Calculated properties

compound  case  method  remark  Al 2p3/2 BE (vs. E_vac of the adsorbate-free surface, one-point calibration to experiment) [eV]
AlN(0001) surface with three F atoms per four surface Al atoms  surface Al atom (bonded to F and 3 N; 1.7 Å below the adsorbate-free surface's top heavy atom; one of 2 alike) beside reacted HBr (split into Br (on Al) and H (on F)), coverage 1.00 × 10¹⁴ cm⁻²  HSE06 ΔSCF on r²SCAN+rVV10 geometries  its lab check passed, but had no case like this; the slab has an unscreened polarization field; the slab's own field lowers the top's lines by roughly 0.55 eV against the substrate's; its calibration, in a metal, may not carry over; other products may be lower  79.79
bare a-Al2O3 surface  surface Al atom (bonded to 4 O, and to O of the adsorbate; 1.1 Å below the adsorbate-free surface's top heavy atom) beside intact adsorbed acetic acid, coverage 0.90 × 10¹⁴ cm⁻²  PBEsol ΔSCF on r²SCAN+rVV10 geometries  one small patch, and a learned potential made the glass; its calibration, in a metal, may not carry over; at best metastable, as a reacted form is lower  80.14